Simulation summary

Cd₂TeSe in No. 122 / r2SCAN+rVV10 and r2SCAN / most intense Raman peak: 124 cm^-1 / percentage of the total Raman spectral area in the strongest line: 49 / scattering efficiency of the most intense Raman band: 280 ×10⁻⁹ per cm per sr / total Raman scattering efficiency: 590 ×10⁻⁹ per cm per sr / Tr(ε∞)/3: 7.08
Ti₈C₅ in No. 166 / r2SCAN meta-GGA / highest phonon energy ħω_max: 87 meV
PtSO₄ (platinum(II) sulfate) in No. 84, hole carriers / r2SCAN+SOC / S at carrier concentration 1e+18 cm⁻³ and T = 300 K: 716 μV K⁻¹ / S at carrier concentration 1e+19 cm⁻³ and T = 300 K: 518 μV K⁻¹ / S at carrier concentration 1e+20 cm⁻³ and T = 300 K: 325 μV K⁻¹ / S at carrier concentration 1e+21 cm⁻³ and T = 300 K: 155 μV K⁻¹
Ag₂SiTe₃ in No. 9 / r2SCAN+SOC (remark: The undoped crystal's own electrons and holes change the coefficient by 10 μV/K or more up to 10¹⁸ per cm³ at 600 K and up to 10¹⁹ at 900 K, and the second set's often at heavier doping and lower temperature too. Those values hang on the gap, and on giving electrons and holes the same relaxation time. r2SCAN usually makes a gap too narrow. HSE06 gives these bands a gap of 0.94 eV) / intrinsic carrier concentration ni at room temperature: 4.3e+13 per cm³ / intrinsic carrier concentration ni at T = 600 K: 5.8e+16 per cm³ / intrinsic carrier concentration ni at T = 900 K: 1.3e+18 per cm³
SnAs₄Se₇ in No. 164, free carriers (electrons) / HSE06+SOC / S at carrier concentration 1e+18 cm⁻³ and T = 900 K: -135 μV K⁻¹ / S at carrier concentration 1e+19 cm⁻³ and T = 900 K: -209 μV K⁻¹ / S at carrier concentration 1e+20 cm⁻³ and T = 900 K: -150 μV K⁻¹
AgCd2InSe4 in I-42m / r2SCAN+SOC (remark: The undoped crystal's own electrons and holes change the coefficient by 10 μV/K or more up to 10¹⁹ per cm³ at 900 K, and the second set's often at heavier doping and lower temperature too. Those values hang on the gap, and on giving electrons and holes the same relaxation time. r2SCAN usually makes a gap too narrow. HSE06 gives these bands a gap of 1.13 eV) / intrinsic a-axis thermopower at 600 K: -432 μV K⁻¹ / intrinsic a-axis thermopower at 900 K: -288 μV K⁻¹ / undoped thermopower at 600 K with ∇T along c: -418 μV K⁻¹ / undoped thermopower at 900 K with ∇T along c: -280 μV K⁻¹
Cd₂(SO₄)(OH)₂ in No. 15 / HSE06 hybrid DFT / clamped-ion dielectric permittivity ε(∞): 2.77 / refractive index: 1.67 / n_max − n_min: 0.030 / normal-incidence reflectance below the band gap: 0.062 / electronic part of the polarisability (αel): 11.6 Å³ per formula unit
ZnCr₅S₈ in No. 119 / HSE06 hybrid DFT / clamped-ion dielectric permittivity ε(∞): 8.19 / refractive index: 2.86 / n_max − n_min: 0.006 / normal-incidence reflectance below the band gap: 0.232 / electronic part of the polarisability (αel): 42.5 Å³ per formula unit